Computed values

compound	space group	system	method	remark	result	measured
trigonal Na4SeS3	P3m1, trigonal	-	mTASK	-	hole eff. mass (directional harmonic avg.) 1.222 mₑ	-
trigonal CsAu3S2	P-3m1, trigonal	chlorine at the sulfur position (ClS), 1-in-12 replacement	LDA	-	net spin magnetization integrated over the cell 0.987 μB; largest on-site spin moment 0.207 μB	-
tetragonal MgIn8	I4/mmm, tetragonal	-	PBEsol	-	min. optical phonon freq. at Γ (imag. as negative) 32.37 1/cm	-
monoclinic VNbO4	P2/c, monoclinic	sulfur at the oxygen position (S(O)) (next to 2 Nb and 1 V), 1-in-16 replacement	vdW-DF2	-	net spin magnetization integrated over the cell 8 μB; largest on-site spin moment 1.795 μB	-
monoclinic MgSc3Ru2Ir2Zn4	Cm, monoclinic	-	PET-OMat-S (machine-learned potential)	-	E_form -0.44 eV/atom	-
Ba2CaFeO6	Fm-3m	neutral Ca-on-Ba antisite, 30-atom cell, from the pure elements	PBEsol	-	energy of formation 0.74 eV	-
orthorhombic Rb2Mg3GeP4	C222, orthorhombic	neutral interstitial helium atom (He(i)), 30-site supercell, all Δμ = 0 relative to the elemental phases	HSE06	doubtful: it includes the strain energy of another functional's geometry	energy of formation 0.47 eV	-
monoclinic Li2CaY3S6	C2/m, monoclinic	-	HSE06	-	polycrystalline longitudinal elastic wave velocity vl 5.757 km/s; isotropic aggregate VS 3.408 km/s; Debye temperature from elastic constants 408.2 K	-
rhombohedral Ti2TaNbC3	R3m, rhombohedral	-	r2SCAN	-	cell parameter a 3.119 Å; c 29.74 Å	-
alpha-UCdO4	-	-	PBEsol	-	cell parameter a 3.810 Å; c 17.77 Å	a = 3.864, c = 17.46 Å (α, powder diffraction)
L12 Fe3Ga	Pm-3m, cubic	cadmium at the gallium position (CdGa), 1-in-8 replacement	r2SCAN+rVV10	-	DOS within ~0.4 eV of EF 0.494 states/eV per atom; spin polarization ratio near the Fermi energy -50.24 %; net spin magnetization integrated over the cell 58.72 μB; largest on-site spin moment 2.640 μB	-
cubic PtZn3	Pm-3m, cubic	neutral zinc vacancy (VZn), supercell of 32 atoms, under zinc-rich conditions	HSE06	doubtful: it includes the strain energy of another functional's geometry	energy of formation 0.80 eV	-
rhombohedral La2FeAlO6	R-3, rhombohedral	neutral lanthanum-on-iron antisite (LaFe), 40-atom supercell	HSE06	not the ground state	calculated widest DOS gap near the Fermi level EF 3.324 eV; calculated gap between the highest occupied and lowest unoccupied levels 3.324 eV; net spin magnetization integrated over the cell 3 μB; largest on-site spin moment 1.030 μB	-
triclinic PtCl2Br2	P-1, triclinic	-	PBEsol	-	calculated widest DOS gap near the Fermi level EF 0.275 eV; calculated gap between the highest occupied and lowest unoccupied levels 0.275 eV	-
(110)-oriented tetragonal Ru2AuAl3 surface	P4/mmm, tetragonal	d_slab = 8.7 Å	LDA	-	DOS within ~0.2 eV of EF 0.442 states/eV per atom	-
SnGeSSe3	C2/m	neutral Se vacancy (site 3 of 3), 24-atom cell, from the pure elements	HSE06+D3(BJ)	doubtful: it includes the strain energy of another functional's geometry	energy of formation 1.03 eV	-
Y2MnIr4Si3	P-4m2	-	PBEsol+DMFT	not the ground state	maximum long-time d-shell magnetic moment in the paramagnetic phase 3.161 μB; instantaneous d-shell moment (maximum over sites) 3.413 μB	-
hexagonal ScCu2Al3	P6/mmm, hexagonal	hafnium at the scandium position (HfSc), 16.7% Hf doping	PBEsol	-	DOS within ~0.4 eV of EF 0.331 states/eV per atom	-
α-molybdenum diboride	P6/mmm, hexagonal	selenium at the boron position (SeB), 2.78% Se doping	r2SCAN	-	DOS within ~0.4 eV of EF 0.404 states/eV per atom	-
cubic strontium titanium trioxide	-	selenium at the oxygen position (SeO), 1-in-24 replacement	HSE06	doubtful: it includes the strain energy of another functional's geometry	substitution energy 6.39 eV	-
CoAgAl2	P-3m1	-	r2SCAN	-	DOS within ~0.2 eV of EF 0.366 states/eV per atom; spin polarization ratio near the Fermi energy -14.47 %; largest on-site spin moment 1.168 μB	-
Fe5Ni	-	film, in (010) orientation,, ~15 Å slab cut parallel to {110} of the cubic parent structure, with Ru occupying the outermost Fe sites	HSE06	doubtful: the result may owe much to the strain of another method's geometry	E_vac − EF 4.63 eV	-
trigonal Ba3CaFe2O9	P-3m1, trigonal	aluminum at the iron position (AlFe), 1-in-4 replacement	r2SCAN	doubtful: the moment doesn't fit the electron count, so bands are partly filled on this k-mesh	net spin magnetization integrated over the cell 1.974 μB; largest on-site spin moment 2.406 μB	-
SnSi6Ge7	Cm	Bi substituting for Ge (site 7 of 7), 1 in 21	PBEsol	-	calculated widest DOS gap near the Fermi level EF 0.214 eV; calculated gap between the highest occupied and lowest unoccupied levels 0.000 eV	-
orthorhombic Rb2GeClBr3	Immm, orthorhombic	-	r2SCAN	-	electron band mass 0.18 mₑ	-
SrY2Sn9	P4/mmm	-	HISS	-	DOS within ~0.4 eV of EF 0.394 states/eV per atom	-
(010)-oriented orthorhombic BaMgSi surface	Pnma, orthorhombic	d_slab = 7.1 Å	HSE06	-	calculated electronic band gap 0.18 eV	-
Ti2Pt	I4/mmm	(100) surface, 7.8 Å film	PET-MAD-S 1.6 (machine-learned potential)	-	specific surface energy 2.49 J/m2	-
β-ZrSi	Cmcm	(100) surface, 7.5 Å film	HISS	-	E_vac − EF 4.03 eV	-
Sc5MoN6	C2/m	(010) surface, 14.0 Å film	r2SCAN+SOC	doubtful: it includes the strain energy of another functional's geometry	specific surface energy 2.64 J/m2	-
RbGdTe4	P4/nbm	(100) surface, 10.1 Å film	HSE06	-	electron affinity 3.48 eV	-
tetragonal HfZrCN	P4mm, tetragonal	neutral nitrogen vacancy (VN) (next to 2 Hf and 4 Zr), 48-atom supercell	r2SCAN	-	DOS within ~0.4 eV of EF 0.216 states/eV per atom	-